Q: What does r2SCAN give for GaBiO<sub>3</sub> (R3c)?
A: The mean Bader charge (Bi) is 1.95 e, the mean Bader charge (Ga) is 2.00 e and the mean Bader charge (O) is -1.32 e.

Q: What does r2SCAN give for Y5Rh4Au (P4/mmm)?
A: The permittivity at 633 nm (ε1) is -6.6 and the permittivity at 633 nm (ε2) is 7.7.